Calculated properties

- LiCeS2 (R-3m): AM05 calculated E_gap 0.00 eV
- MgGeZn2O4 (Pmm2): B1WC calculated direct band gap 3.372 eV